DD-PBE0 run on interstitial H in amorphous In-Ga-Zn oxide (In:Ga:Zn = 2:2:1), 168-atom sample no. 7, Fermi level at the conduction band minimum, against ½H2 (remark: a learned potential made the glass; not checked against measurements) finished: formation energy at the most stable site in charge state +1 = -0.61 eV, E_form at the most stable site (q = -1, hydride only for q = -1) = 0.33 eV
ωB97M-V/SMD//B3LYP-D4 run on first transition state (TS1) in the aqueous reaction of F⁻ with Si(OH)3-OSiH3 (SiO2 model cluster, Si-O scission), 3 further explicit waters, etchant at 1 mol/L, associative path; at this point: Si-F forms finished: WBI(Si–O_leaving) = 0.62, IAO net charge q(Si) of the central atom = 1.90 e, IAO charge on the leaving O = -1.04 e, WBI of the forming Si–F bond = 0.23
DD-PBE0 run on nitrogen substituting for oxygen in amorphous gallium zinc oxide with Ga:Zn = 1:2, 4-fold O site, pre-defect Zn–O distances 1.96/1.97/1.99/2.00 Å (remark: a learned potential made the glass; not checked against measurements, and a related check on crystals missed; one site in one model) finished: (−/+) level's depth below the conduction band minimum = 2.02 eV, (−/+) level relative to the valence band maximum = 2.11 eV
r2SCAN on HSE06 geometries run on InGaZnO4 (P2/m), Pt on Ga's site, Ga and Zn ordered in rows, charge +2, spin 1/2, about C1 symmetry, nucleus: In with 6 O at 2.13 to 2.25 Å, 3.68 Å from the atom with the most spin finished: N↑ − N↓ in the atom's Voronoi cell = 0.000 electrons
PBEsol on r2SCAN geometries run on Rh (Fm-3m, No. 225), copper on a rhodium site at a coherent twin boundary (CTB) on (111) (remark: not checked against measurements) finished: segregation energy at the site closest to the fault plane (negative = bound) = -0.082 eV
r2SCAN meta-GGA run on amorphous In-Ga oxide (In:Ga = 1:5), O atom (bonded to 2 In and 1 Ga; 3.94 Å from the defect) at interstitial H (charge +1; as a hydroxyl; nearest metals Ga at 2.3 Å, Ga at 2.4 Å, Ga at 2.5 Å, In at 3.1 Å and In at 3.2 Å) (remark: such values missed their lab check; a learned potential made the glass) finished: ¹⁷O C_Q = 5.23 MHz, electric field gradient asymmetry parameter = 0.34
ωB97X-D3(BJ) run on first-order saddle point on the gas-phase ligand-exchange pathway from MoI4 + SiH2Cl2 to MoClI3 + SiH2ClI, triplet channel finished: Si···I separation in the nascent bond = 2.71 Å, BO_Mayer(Si–I) of the forming bond = 0.64
transition-state theory on rev-vdW-DF2//r2SCAN+rVV10 run on β-Si3N4(0001) surface with 6.0 NH2 and 6.0 NH groups per nm², etch step (*N)2SiF2 + CH2F2(g) → (*N)SiF3 + *N(CH2F) (CH2F2 breaking the Si-N back bond; once the site has reacted with 1 HF; the site also has a dative bond to *NH2), 1.50 nm² surface cell (remark: r2SCAN+rVV10 missed its lab check on barriers) finished: log10 of the rate of passing over the activation barrier in s⁻¹ per available site, gas reactant at 1 Torr, 25 °C = -39.0, log10 of the rate of passing over the activation barrier in s⁻¹ per available site, gas reactant at 1 Torr, 250 °C = -21.9, log10 of the rate of passing over the activation barrier in s⁻¹ per available site, gas reactant at 1 Torr, 600 °C = -12.6, log10 of the rate constant (s⁻¹) from the adsorbed state at 25 °C = -33.6, log10 of the rate constant (s⁻¹) from the adsorbed state at 250 °C = -14.5, log10 of the rate constant (s⁻¹) from the adsorbed state at 600 °C = -4.3